Computed values

1. amorphous InGaZnO4 (cooled at 270 K/ps), O atom (bonded to 1 In, 1 Ga and 2 Zn; 3.53 Å from the defect) at interstitial H (charge +1; as a hydroxyl; nearest metals In at 2.4 Å, In at 2.6 Å, Zn at 2.8 Å, Zn at 2.8 Å and Ga at 2.8 Å): r²SCAN (remark: not checked against measurements; a learned potential made the glass; without the cell's charged background, about 0.2 eV higher per unit of positive charge; with the core hole its sign may differ) initial-state O 1s core-level shift (CLS) from the mean O binding energy in the defect-free film 0.12 eV, initial-state oxygen 1s core-electron binding energy minus that of the same atom without the defect 0.03 eV